Simulation summary

Pb4Sn3S7 (Imm2), neutral S-on-Pb antisite (site 3 of 4), 28-atom cell, from the pure elements; r2SCAN meta-GGA; energy of formation: 2.86 eV